crystal	space group	system	functional	remark	m_loc(Ti), q = +3, PAW-sphere projection [μ_B]	m_loc(Ti), q = +2, PAW-sphere projection [μ_B]	m_loc(Ti), q = 0, PAW-sphere projection [μ_B]	m_loc(Ti), q = -1, PAW-sphere projection [μ_B]	m_loc(Ti), q = -2, PAW-sphere projection [μ_B]
Ge4Se3S	P-1	interstitial Ti, an ordered alloy	r²SCAN+rVV10	the spin is unsure; a lower state may be missing	0.82	1.19	1.13	0.77	1.21